* beta-Ga2O3 [C2/m], vacancy on the O sublattice neighboring a vacancy on the O sublattice, charge +1, spin 1/2, on the O site with 3 Ga at a mean 1.91 Å and the O site with 3 Ga at a mean 1.87 Å, about C1 symmetry, nucleus: Ga with 4 O at 1.83 to 1.91 Å, 5.79 Å from the atom with the most spin: r2SCAN on HSE06 geometries (remark: this charge is never the stable one) e²qQ/h for ⁶⁹Ga 22.1 MHz, Voronoi atomic spin population ρ 0.005 electrons
* hexagonal GaN, Mn substituting for Ga neighboring a vacancy on the N sublattice, charge 0, spin 5/2, about Cs symmetry, nucleus: Ga with 4 N at 1.91 to 1.96 Å, 3.19 Å from the atom with the most spin, mean of 2 alike: HSE06 e²qQ/h for ⁶⁹Ga -9.78 MHz, η_EFG 0.52, Voronoi atomic spin population ρ 0.010 electrons, net s-electron spin within the atom's projector augmented-wave sphere 0.002 electrons, atomic p spin population ρ_p (PAW sphere) 0.003 electrons, integrated d spin density inside the atomic PAW sphere 0.003 electrons